Task: estimate the r²SCAN result for triclinic In₇GaGe₇O₂₄(CO₄) [P1].
Answer: density 5.62 g/cm³, energy above competing phases 54 meV/atom and cohesive energy 4.78 eV/atom

Task: estimate the r²SCAN result for tetragonal ZrTaN [P4/nmm].
Answer: density 11.15 g/cm³, energy above competing phases 13 meV/atom, cohesive energy 7.41 eV/atom and states at Fermi level 0.58 per eV per atom

Q: What does r²SCAN give for monoclinic Ge₇As₆ [C2/m]?
A: The density is 3.80 g/cm³, the energy above competing phases is 27 meV/atom and the cohesive energy is 3.44 eV/atom.

As measured, TeO3 (R-3c) has a density of 5.07 g/cm³.
Task: estimate the r²SCAN result for β-TeO₃.
Answer: density 6.36 g/cm³, energy above competing phases -58 meV/atom and cohesive energy 3.63 eV/atom

Task: estimate the r²SCAN result for rhombohedral Mg₂InTaO₆ [R3].
Answer: density 6.50 g/cm³ and cohesive energy 5.82 eV/atom

Task: estimate the PBEsol result for Ti3C2As [P63/mmc].
Answer: density 5.65 g/cm³, energy above competing phases -12 meV/atom and states at Fermi level 0.59 per eV per atom

Q: What does r²SCAN give for Cu3TaTe4 [P-43m]?
A: The density is 6.92 g/cm³, the energy above competing phases is -92 meV/atom and the cohesive energy is 3.91 eV/atom.

Q: What does r2SCAN+U give for trigonal Ni₂₃OsO₂₄ [P3̄m1]?
A: The density is 7.21 g/cm³ and the energy above competing phases is 85 meV/atom.

Task: estimate the r2SCAN+rVV10 result for tetragonal Ca₄Bi₂Al₈Te₁₃ [I4̄].
Answer: density 4.45 g/cm³, energy above competing phases 109 meV/atom and cohesive energy 3.59 eV/atom

Q: What does r2SCAN+rVV10 give for orthorhombic SrCaTeSe [Pnma]?
A: The density is 4.43 g/cm³ and the cohesive energy is 4.46 eV/atom.

Experimentally, Cu2MgSiSe4 (Pmn21) has a density of 4.676 g/cm³ (orthorhombic, single crystal, calculated from X-ray cell).
Q: What does r2SCAN+rVV10 give for orthorhombic Cu₂MgSiSe₄ [Pmn2₁]?
A: The density is 4.74 g/cm³, the energy above competing phases is 21 meV/atom and the cohesive energy is 3.83 eV/atom.

Q: What does r²SCAN give for tetragonal CuAl₃PN₅ [P4̄2₁m]?
A: The density is 4.06 g/cm³, the energy above competing phases is 14 meV/atom and the cohesive energy is 5.31 eV/atom.

Task: estimate the r²SCAN result for Pt5Ga2Si8 [I4/m].
Answer: density 9.20 g/cm³, energy above competing phases -5 meV/atom, cohesive energy 5.28 eV/atom and states at Fermi level 0.18 per eV per atom

Task: estimate the r²SCAN result for tetragonal Ni₁₃Pd₅In₆N₄ [P4/mmm].
Answer: density 9.67 g/cm³, energy above competing phases 35 meV/atom, cohesive energy 4.30 eV/atom and states at Fermi level 0.44 per eV per atom

Task: estimate the r²SCAN result for orthorhombic La₄Cu₂O₄(SO₄)Se₂ [Ccce].
Answer: density 6.11 g/cm³ and cohesive energy 5.78 eV/atom

As measured, BeThN2 (hexagonal) has a density of 9.464 g/cm³ (X-ray density).
Q: What does r²SCAN give for orthorhombic BeThN₂ [Pnma]?
A: The density is 8.70 g/cm³, the energy above competing phases is 55 meV/atom and the cohesive energy is 6.36 eV/atom.